Calculations on Si(OEt)4 adsorbed on α-cristobalite SiO2(101) with 2.4 OSiMe3 and 2.4 OH per nm² (non-dissociative adsorption, θ = 0.61 nm⁻²) with r²SCAN+rVV10 (remark: one of several forms of this termination) yield a shortest hydrogen bond (O-H···O, from the surface's H to the acceptor) of 1.82 Å, a largest change in C-O bond length on adsorption of 0.021 Å and a largest change in Si-O bond length on adsorption of -0.010 Å.
Calculations on octafluorocyclobutane adsorbed on TiN(111), with a full layer of O in the places of the next N, and H on one O in three (coverage 1.08 per nm², intact) with r²SCAN+rVV10 (remark: an idealized termination) yield a shortest hydrogen bond (O-H···F, from the surface's H to the acceptor) of 2.17 Å.
Calculations on HBr adsorbed on fluorinated rutile SnO2(110), with 4.7 terminal F and 4.7 bridging F per nm² (coverage 0.78 per nm², intact) with r²SCAN+rVV10 yield a shortest hydrogen bond (Br-H···F, from the adsorbate's H to the acceptor) of 1.99 Å and a largest change in Br-H bond length on adsorption of 0.012 Å.
With r²SCAN+rVV10, we obtain for β-Si3N4(0001) with 6.0 F and 6.0 NH per nm² and adsorbed HCl (non-dissociative adsorption, θ = 0.67 nm⁻²) a shortest hydrogen bond (Cl-H···F, from the adsorbate's H to the acceptor) of 1.92 Å and a largest change in Cl-H bond length on adsorption of 0.008 Å.
Calculations on NH3 on Si(100)(2×1) with a single NH2 and a single H on each dimer, the NH2 groups aligned on one side of the row (non-dissociative adsorption, θ = 0.85 nm⁻²) with r²SCAN+rVV10 yield a shortest hydrogen bond (N-H···N, from the surface's H to the acceptor) of 2.04 Å and a largest change in N-H bond length on adsorption of 0.008 Å.
Calculations on H2S adsorbed on chlorinated α-Al2O3(0001), with 5.1 terminal Cl and 5.1 bridging OH per nm² (non-dissociative adsorption, θ = 0.73 nm⁻²) with r²SCAN+rVV10 yield a shortest hydrogen bond (O-H···S, from the surface's H to the acceptor) of 2.22 Å and a largest change in S-H bond length on adsorption of 0.002 Å.
Calculations on SiMe2(NMe2)2 adsorbed on amorphous Si2N2O with 1.7 NH2, 3.4 OH and 3.4 NH per nm² (non-dissociative adsorption, θ = 0.85 nm⁻²) with r²SCAN+rVV10 (remark: one small patch, and a learned potential made the glass; the surface is metastable, as it has a lower form) yield a shortest hydrogen bond (O-H···N, from the surface's H to the acceptor) of 1.80 Å, a largest change in Si-N bond length on adsorption of 0.035 Å, a largest change in C-N bond length on adsorption of 0.019 Å and a largest change in C-H bond length on adsorption of 0.011 Å.
Calculations on adsorbed H2O on a bare α-MoO3 (010) surface (non-dissociative adsorption, θ = 0.77 nm⁻²) with r²SCAN+rVV10 yield a shortest hydrogen bond (O-H···O, from the adsorbate's H to the acceptor) of 2.22 Å and a largest change in O-H bond length on adsorption of 0.002 Å.
Calculations on HF adsorbed on amorphous InGaZnO4 with 6.9 OH per nm² (coverage 0.86 per nm², intact) with r²SCAN+rVV10 (remark: one small patch, and a learned potential made the glass; the surface is metastable, as it has a lower form; at best metastable, as a reacted form is lower in r2SCAN+rVV10; a bond of the surface opens) yield a shortest hydrogen bond (F-H···O, from the adsorbate's H to the acceptor) of 1.30 Å and a largest change in F-H bond length on adsorption of 0.149 Å.
With r²SCAN+rVV10, we obtain for H2S adsorbed on AlN(10-10), with one OH on each top Al and one H on each top N (coverage 1.08 per nm², intact) (remark: the surface is metastable, as it has a lower form) a shortest hydrogen bond (S-H···O, from the adsorbate's H to the acceptor) of 1.98 Å and a largest change in S-H bond length on adsorption of 0.020 Å.
Calculations on HCl adsorbed on hydroxylated monoclinic HfO2(-111), with 2.3 terminal OH, 2.3 bridging OH and 2.3 H2O per nm² (non-dissociative adsorption, θ = 0.76 nm⁻²) with r²SCAN+rVV10 (remark: at best metastable, as a reacted form is lower in r2SCAN+rVV10) yield a shortest hydrogen bond (Cl-H···O, from the adsorbate's H to the acceptor) of 1.63 Å and a largest change in Cl-H bond length on adsorption of 0.063 Å.
Calculations on HF on hydroxylated hexagonal La2O3(0001) at 10.0 OH nm⁻² (non-dissociative adsorption, θ = 0.83 nm⁻²) with r²SCAN+rVV10 (remark: one of several forms of this termination; the surface is metastable, as it has a lower form; at best metastable, as a reacted form is lower in r2SCAN+rVV10) yield a shortest hydrogen bond (F-H···O, from the adsorbate's H to the acceptor) of 1.28 Å and a largest change in F-H bond length on adsorption of 0.154 Å.
With r²SCAN+rVV10, we obtain for SiMe3(OMe) adsorbed on 4H-SiC(0001), with one OH on each top Si atom (coverage 1.02 per nm², intact) (remark: an idealized termination) a shortest hydrogen bond (O-H···O, from the surface's H to the acceptor) of 1.85 Å, a largest change in Si-O bond length on adsorption of 0.014 Å and a largest change in C-O bond length on adsorption of 0.013 Å.